1. a-Ta$_2$O$_5$ slab with 4.7 surface OH per nm², reaction O-H* + Ru(EtCp)2 → O-Ru(EtCp)* + EtCpH (Ru(EtCp)2 = bis(ethylcyclopentadienyl)ruthenium) at a full inhibitor layer of acetic acid (bound by AcOH + OH* → C2H3O2* + H2O; 3.9 per nm²), less one molecule per cell,, 1.27 nm² cell, gas at 10 Pa: transition-state theory on optB88-vdW//r2SCAN+rVV10 (remark: not checked against measurements; no saddle was found; one patch of a glass that a learned potential made; the products lie above the transition state; the slab has a lower form; with estimated vibrations) log10 of the reactive uptake coefficient at 250 °C -10.2